{"formula": "WSSe", "case": "sheet, -2% biaxial strain in its plane", "xc": "SevenNet-0 (machine-learned potential)", "energy relative to the unstrained cell [meV/atom]": 11.99, "mean in-plane stress, positive in tension [N/m]": -3.299}
{"formula": "ordered MnS0.5Se0.5", "sg": "P3m1", "case": "+1.6% biaxial strain in the (10-10) plane, other dimensions held", "xc": "PET-OMat-S (machine-learned potential)", "remark": "not the ground state", "energy relative to the unstrained cell [meV/atom]": 4.610, "mean in-plane stress, positive in tension [GPa]": 1.830}
{"formula": "CuAu-I ordered In0.5Ga0.5As", "sg": "P-4m2", "case": "+0.75% biaxial strain in the (001) plane", "xc": "SevenNet-l3i5 (machine-learned potential)", "energy relative to the unstrained cell [meV/atom]": 0.722, "mean in-plane stress, positive in tension [GPa]": 0.575}
{"formula": "2H-WS2", "sg": "P63/mmc", "case": "-2.25% uniaxial strain along [11-20], other dimensions held", "xc": "SevenNet-l3i5+D3(BJ) (machine-learned potential)", "energy relative to the unstrained cell [meV/atom]": 5.961, "uniaxial stress, positive in tension [GPa]": -4.981}
{"formula": "Fe5Co3", "sg": "Cmmm", "case": "+1.5% biaxial strain in the (001) plane, other dimensions held", "xc": "MEAM (force field)", "energy relative to the unstrained cell [meV/atom]": 6.824, "mean in-plane stress, positive in tension [GPa]": 6.103}
{"formula": "HfTiMo2CN3", "sg": "P3m1", "case": "+3.6% uniaxial strain along [1-100], other dimensions held", "xc": "PET-OMAD-S (machine-learned potential)", "energy relative to the unstrained cell [meV/atom]": 18.42, "uniaxial stress, positive in tension [GPa]": 15.47}
{"formula": "CdGeI6", "case": "sheet, +1.6% biaxial strain in its plane", "xc": "r2SCAN meta-GGA", "energy relative to the unstrained cell [meV/atom]": 1.998, "mean in-plane stress, positive in tension [N/m]": 0.387}
{"formula": "Ca2SnTeO6", "sg": "C2/m", "case": "+1% biaxial strain in the (001) plane", "xc": "DFT (PBE)", "energy relative to the unstrained cell [meV/atom]": 1.524, "mean in-plane stress, positive in tension [GPa]": 1.975}
{"formula": "CuAu-ordered Ga0.5Al0.5As", "sg": "P-4m2", "case": "-1.5% biaxial strain in the (001) plane", "xc": "PET-OMAD-S (machine-learned potential)", "energy relative to the unstrained cell [meV/atom]": 3.211, "mean in-plane stress, positive in tension [GPa]": -1.527}
{"formula": "Rb4HCl3", "sg": "P4/mmm", "case": "-1% biaxial strain in the (100) plane", "xc": "DFT (PBEsol)", "energy relative to the unstrained cell [meV/atom]": 0.798, "mean in-plane stress, positive in tension [GPa]": -0.296}
{"formula": "ordered W0.5Mo0.5O3", "sg": "P4/n", "case": "-1.5% uniaxial strain along [100]", "xc": "vdW-DF-cx", "energy relative to the unstrained cell [meV/atom]": 1.646, "uniaxial stress, positive in tension [GPa]": -2.638}
{"formula": "SnGe2SiO8", "sg": "Cmm2", "case": "+1% biaxial strain in the (001) plane", "xc": "MACE-MPA-0+D3(BJ) (machine-learned potential)", "energy relative to the unstrained cell [meV/atom]": 2.186, "mean in-plane stress, positive in tension [GPa]": 3.507}
{"formula": "BN", "sg": "P-6m2", "case": "-1.6% biaxial strain in the (0001) plane", "xc": "DFT-LDA", "energy relative to the unstrained cell [meV/atom]": 16.18, "mean in-plane stress, positive in tension [GPa]": -19.29}
{"formula": "Ba4AlSn3", "sg": "Pmm2", "case": "+1.2% biaxial strain in the (001) plane", "xc": "PET-MAD-S 1.6 (machine-learned potential)", "energy relative to the unstrained cell [meV/atom]": 2.023, "mean in-plane stress, positive in tension [GPa]": 0.677}
{"formula": "CsCl-type RuSi", "sg": "Pm-3m", "case": "-2% biaxial strain in the (001) plane", "xc": "optB88-vdW", "energy relative to the unstrained cell [meV/atom]": 18.05, "mean in-plane stress, positive in tension [GPa]": -11.43}
{"formula": "Sn2TiTaO6", "sg": "Pmm2", "case": "+2% biaxial strain in the (001) plane, other dimensions held", "xc": "SevenNet-l3i5 (machine-learned potential)", "energy relative to the unstrained cell [meV/atom]": 9.806, "mean in-plane stress, positive in tension [GPa]": 5.525}
{"formula": "TiSSe", "case": "sheet, +2.4% uniaxial strain in its plane, at right angles to a shortest lattice vector, other dimensions held", "xc": "GFN1-xTB (tight binding)", "energy relative to the unstrained cell [meV/atom]": 2.388, "uniaxial stress, positive in tension [N/m]": 0.996}
{"formula": "ordered Hf0.5Zr0.5O2", "sg": "P-4m2", "case": "-1.5% biaxial strain in the (001) plane", "xc": "DFT (PBEsol)", "energy relative to the unstrained cell [meV/atom]": 9.660, "mean in-plane stress, positive in tension [GPa]": -9.265}
{"formula": "antiperovskite Fe3NiN", "case": "-0.75% uniaxial strain along [110]", "xc": "BLYP", "remark": "doubtful: it includes the strain energy of another functional's geometry", "energy relative to the unstrained cell [meV/atom]": 3.512}
{"formula": "CsVMo2O8", "sg": "P-3m1", "case": "+1.5% shear strain between [11-20] and [0001]", "xc": "PET-OMat-S (machine-learned potential)", "energy relative to the unstrained cell [meV/atom]": 0.130, "shear stress [GPa]": 0.196}
{"formula": "ZrTe5", "sg": "Cmcm", "case": "+3% uniaxial strain along [100], other dimensions held", "xc": "PBE+D3(BJ)", "energy relative to the unstrained cell [meV/atom]": 7.017, "uniaxial stress, positive in tension [GPa]": 2.229}
{"formula": "rutile SnO2", "sg": "P42/mnm", "case": "+3% uniaxial strain along [001], other dimensions held", "xc": "DFT (PBEsol)", "energy relative to the unstrained cell [meV/atom]": 12.36, "uniaxial stress, positive in tension [GPa]": 10.87}
{"formula": "Ta5TiC3Si3", "sg": "Cm", "case": "-2.25% biaxial strain in the (001) plane, other dimensions held", "xc": "PET-OMAD-S (machine-learned potential)", "energy relative to the unstrained cell [meV/atom]": 22.04, "mean in-plane stress, positive in tension [GPa]": -12.03}
{"formula": "NiPtCd2Al8", "sg": "P2/m", "case": "+0.75% biaxial strain in the (001) plane", "xc": "MACE-MPA-0 (machine-learned potential)", "energy relative to the unstrained cell [meV/atom]": 0.833, "mean in-plane stress, positive in tension [GPa]": 0.980}